First-principles data

CoFe3 (C2/m); MACE-MPA-0 (machine-learned potential); formation energy 0.09 eV/atom
sodium cuprate(III) (P4/mmm); SevenNet-l3i5 (machine-learned potential); formation energy -0.77 eV/atom
lead scandium niobate (Amm2); r2SCAN; formation energy -2.52 eV/atom
WMo (Imma); PET-MAD-S 1.6 (machine-learned potential); formation energy -0.01 eV/atom
ZrSiGe2 (Pmm2); LDA; formation energy 0.15 eV/atom
CaPbNb2O6 (P4mm); SevenNet-l3i5 (machine-learned potential); formation energy -2.30 eV/atom
3R-tungsten disulfide (R3m); PET-OMat-S (machine-learned potential) (remark: doubtful: it includes the strain energy of another functional's geometry); formation energy -0.81 eV/atom [measured: WS2 (P63/mmc): formation enthalpy -62 kcal/mol, or -0.896 eV/atom (298 K)]
Zr2Ti2Si3Ge (Pm); PW91 (remark: doubtful: it includes the strain energy of another functional's geometry); formation energy -0.77 eV/atom
Mo3IrPt2Si3 (P3m1); PBEsol (remark: doubtful: it includes the strain energy of another functional's geometry); formation energy -0.16 eV/atom
Al3InP4 (Amm2), ordered variant in Imm2; MACE-MPA-0 (machine-learned potential); formation energy -0.51 eV/atom
TaW (R-3m); PW91; formation energy 0.32 eV/atom
Au3In2Sn (C2/m); PBEsol; formation energy -0.10 eV/atom
La4Mn3O10 (I4/mmm); PBE+U; formation energy -3.05 eV/atom
ZnGa2 (P4/mmm); PET-OMat-S (machine-learned potential); formation energy 0.04 eV/atom
Ga4P2AsSb (Pmm2); SevenNet-l3i5 (machine-learned potential); formation energy -0.30 eV/atom
Na2CuMnF7 (Imma); PBE+U; formation energy -2.62 eV/atom
Ba2BiTaO6 (P4/mmm); PBEsol; formation energy -2.62 eV/atom
scandium oxide (P-3m1); PBE (remark: doubtful: it includes the strain energy of another functional's geometry); formation energy -3.43 eV/atom [measured: Sc2O3 (Ia-3): formation enthalpy -1918.8 kJ/mol (298 K)]
GaAlNSb (P3m1); PBEsol; formation energy 0.03 eV/atom
HfTiN2 (P4/mmm); PBEsol (remark: doubtful: it includes the strain energy of another functional's geometry); formation energy -2.02 eV/atom
CuZnO2 (P3m1); PBE+D3(BJ) (remark: doubtful: it includes the strain energy of another functional's geometry); formation energy -0.85 eV/atom
CsRbClI (P4mm); PBEsol; formation energy -1.79 eV/atom
BeSiN2 (P-6m2); PBEsol (remark: doubtful); formation energy -0.26 eV/atom
LiBiH6 (R-3); r2SCAN (remark: doubtful: it includes the strain energy of another functional's geometry); formation energy 0.50 eV/atom
LaYGeI2, free-standing 2D crystal; PBEsol; formation energy -1.38 eV/atom
defect chalcopyrite zinc indium selenide; PBEsol; formation energy -0.57 eV/atom
Ti2NbCN2 (P3m1); PBE (remark: doubtful: it includes the strain energy of another functional's geometry); formation energy -1.45 eV/atom
FePd3B4 (Pm); PET-OMat-S (machine-learned potential); formation energy -0.05 eV/atom
Li6HgO4 (P42/nmc); PBE; formation energy -1.56 eV/atom
Nb5N6 (P63/mcm); LDA; formation energy -1.55 eV/atom
LiNaCo2O4 (C2/m); PBEsol; formation energy -1.47 eV/atom
YGaAl2N4 (Cm); PET-OMat-S (machine-learned potential); formation energy -1.07 eV/atom